At the DFT (LDA) level, layered hexagonal (held flat) AlN with Zr on 6.25% of the cation sites and compensating vacancies on 2.08% of the cation sites (clamped to the wurtzite phase's (0001) plane at +1% biaxial strain, one quasi-random Al44Zr3N48 cell) (remark: not checked against measurements) shows an energy above the wurtzite film of 228.3 meV per formula unit. At the DFT-PBEsol level, AlN:Y (33.3 cat%), layered hexagonal structure with the layers fixed flat (pinned to the wurtzite polymorph's (0001) surface mesh, biaxial in-plane strain of -2%, cation disorder from a single Al$_{32}$Y$_{16}$N$_{48}$ SQS) (remark: not checked against measurements) shows an energy above the wurtzite film of 409.5 meV per formula unit. According to DFT (LDA), O-doped layered hexagonal AlN, held flat, with O on 6.25% of anion sites and 2.08% of cation sites vacant for compensation (clamped to the wurtzite phase's (0001) plane at +2% biaxial strain, Al47N45O3 cell) (remark: not checked against measurements) has an energy above the wurtzite film of 228.4 meV per formula unit. According to HSE06 on r2SCAN+rVV10 geometries, ZnO:Be (25 cat%), layered hexagonal structure with the layers fixed flat (pinned to the wurtzite polymorph's (0001) surface mesh, biaxial in-plane strain of -2%, cation disorder from a single Zn$_{36}$Be$_{12}$O$_{48}$ SQS) (remark: not checked against measurements) has an energy above the wurtzite film of 264.3 meV per formula unit. At the r2SCAN+rVV10 level, layered hexagonal (held flat) GaN with In on 16.7% of the cation sites (clamped to the wurtzite phase's (0001) plane at 0% biaxial strain, one quasi-random Ga40In8N48 cell) (remark: not checked against measurements) shows an energy above the wurtzite film of 552.3 meV per formula unit. According to DFT-PBEsol, (Mg, Zr) co-doped layered hexagonal AlN with 16.7% Mg and 16.7% Zr on the cation sites, layers held flat (pinned to the wurtzite polymorph's (0001) surface mesh, biaxial in-plane strain of +2%, cation disorder from a single Al$_{32}$Mg$_{8}$Zr$_{8}$N$_{48}$ SQS) (remark: not checked against measurements) has an energy above the wurtzite film of 107.5 meV per formula unit. At the DFT (LDA) level, (Mg, Hf) co-doped layered hexagonal GaN with 8.33% Mg and 8.33% Hf on the cation sites, layers held flat (pinned to the wurtzite polymorph's (0001) surface mesh, biaxial in-plane strain of -2%, cation disorder from a single Ga$_{40}$Mg$_{4}$Hf$_{4}$N$_{48}$ SQS) (remark: not checked against measurements) shows an energy above the wurtzite film of 551.4 meV per formula unit. At the DFT (LDA) level, layered hexagonal (held flat) GaN with Mg on 16.7% of the cation sites and Ti on 16.7% of the cation sites (clamped to the wurtzite phase's (0001) plane at -2% biaxial strain, one quasi-random Ga32Mg8Ti8N48 cell) (remark: not checked against measurements) shows an energy above the wurtzite film of 490.4 meV per formula unit. At the DFT-r2SCAN level, (Zn, Zr) co-doped layered hexagonal AlN with 8.33% Zn and 8.33% Zr on the cation sites, layers held flat (pinned to the wurtzite polymorph's (0001) surface mesh, biaxial in-plane strain of -1%, cation disorder from a single Al$_{40}$Zn$_{4}$Zr$_{4}$N$_{48}$ SQS) (remark: not checked against measurements) shows an energy above the wurtzite film of 430.3 meV per formula unit. At the HSE06 on r2SCAN+rVV10 geometries level, layered hexagonal (held flat) AlN with Ca on 8.33% of the cation sites and Zr on 8.33% of the cation sites (clamped to the wurtzite phase's (0001) plane at -3% biaxial strain, one quasi-random Al40Ca4Zr4N48 cell) (remark: not checked against measurements) shows an energy above the wurtzite film of 573.6 meV per formula unit. According to DFT-r2SCAN, (Zn, Zr) co-doped layered hexagonal GaN with 16.7% Zn and 16.7% Zr on the cation sites, layers held flat (pinned to the wurtzite polymorph's (0001) surface mesh, biaxial in-plane strain of 0%, cation disorder from a single Ga$_{32}$Zn$_{8}$Zr$_{8}$N$_{48}$ SQS) (remark: not checked against measurements) has an energy above the wurtzite film of 360.1 meV per formula unit.